Computed values

orthorhombic lead chloride (+3% equibiaxial strain in (001)) was studied in PBEsol, where its strain energy equals 6.706 meV atom⁻¹ and its ⟨σ_∥⟩ (tension positive) equals 1.399 GPa. Within PBE, LiAgClBr (P4/mmm) ((100)-plane biaxial strain: +2.4%, cell clamped out of plane) is found to have a strain energy of 4.952 meV atom⁻¹ and a ⟨σ_∥⟩ (tension positive) of 1.682 GPa.